Ni2Cu3Ag3 [P-6m2] was studied in LDA, where its density of states within about 0.2 eV of the Fermi energy equals 0.509 states/eV per atom.
WTi2VSi4 [Pmm2] was studied in r2SCAN, where its density of states within about 0.2 eV of the Fermi energy equals 0.439 states/eV per atom.
In4Se [P-421c] was studied in PBE, where its density of states within about 0.2 eV of the Fermi energy equals 0.478 states/eV per atom.
Within PBE+D3(BJ), CuMgO2 [Amm2] is found to have a density of states within about 0.2 eV of the Fermi energy of 0.398 states/eV per atom and an avg. Fermi velocity vF of 3.391 10⁵ m/s.
Within PBE, CsCl-type AlRh (at 7.5 GPa) is found to have a density of states within about 0.2 eV of the Fermi energy of 0.261 states/eV per atom and an avg. Fermi velocity vF of 5.760 10⁵ m/s.
Within TPSS, RuVO4 [Cmmm] (+1% biaxial strain in the (001) plane, other dimensions held) is found to have a density of states within about 0.2 eV of the Fermi energy of 0.547 states/eV per atom.
NiCu2Al [P2/m] was studied in MS2, where its density of states within about 0.2 eV of the Fermi energy equals 0.449 states/eV per atom and its avg. Fermi velocity vF equals 5.313 10⁵ m/s.
Within vdW-DF, CaCu5-type Ni5La (at 16 GPa) is found to have a density of states within about 0.2 eV of the Fermi energy of 1.205 states/eV per atom.
NbCrN2 [R-3m] was studied in PBEsol, where its density of states within about 0.2 eV of the Fermi energy equals 0.487 states/eV per atom, its avg. Fermi velocity vF equals 5.164 10⁵ m/s, its spin polarization near the Fermi level equals -6.56 % and its largest local magnetic moment (spin contribution) equals 1.824 μB.
Within SCAN, TaAs [P63mc] is found to have a density of states within about 0.2 eV of the Fermi energy of 1.051 states/eV per atom and an avg. Fermi velocity vF of 4.636 10⁵ m/s.
TaC [F-43m] (+2.25% shear strain between [001] and [110]) was studied in PBE, where its density of states within about 0.2 eV of the Fermi energy equals 0.369 states/eV per atom, its avg. Fermi velocity vF equals 6.780 10⁵ m/s, its strain energy Es equals 1.931 meV/atom and its shear stress σs equals 1.911 GPa.
Within PBEsol, SnInAg6 [P4/mmm] (+2% uniaxial strain along [001], other dimensions held) is found to have a density of states within about 0.2 eV of the Fermi energy of 0.311 states/eV per atom, a strain energy Es of 2.581 meV/atom and a uniaxial tensile stress (negative in compression) of 2.209 GPa.
TiWAl2 [Cmmm] was studied in LDA, where its density of states within about 0.2 eV of the Fermi energy equals 0.520 states/eV per atom and its avg. Fermi velocity vF equals 4.256 10⁵ m/s.
PdPtGe2 [P21/m] (+3% uniaxial strain along [010]) was studied in LDA, where its density of states within about 0.2 eV of the Fermi energy equals 0.263 states/eV per atom.
Within PBEsol, Cu2AgGe [F-43m] (at 6 GPa) is found to have a density of states within about 0.2 eV of the Fermi energy of 0.220 states/eV per atom and an avg. Fermi velocity vF of 10.47 10⁵ m/s.
Within AM05, Cu3Co5 [P-6m2] (+2.4% biaxial strain in the (0001) plane) is found to have a density of states within about 0.2 eV of the Fermi energy of 0.865 states/eV per atom, a spin polarization near the Fermi level of -61.17 % and a largest local magnetic moment (spin contribution) of 1.699 μB.